Simulation summary

Crystal  Space group  System  Functional  Remark  Result
CoRh₇  #225  Ir_Rh (next to 12 Rh), 1 of 28 replaced  OFR2  not the ground state  DOS near E_F (about ±0.4 eV) 1.305 states/eV per atom; near-E_F spin polarization -1.41 %; total magnetization of the cell 13.89 μB; maximum local spin moment 2.063 μB
CaGa₆Ir  #123  -  DFT (PBEsol)  -  DOS near E_F (about ±0.4 eV) 0.328 states/eV per atom
Mn₄MoV  #216  v_Mo×, supercell size: 24 atoms  r2SCAN meta-GGA  -  DOS near E_F (about ±0.4 eV) 1.264 states/eV per atom
Ag₃Mg₃Zn₂  #2  -  r2SCAN meta-GGA  -  DOS near E_F (about ±0.4 eV) 0.248 states/eV per atom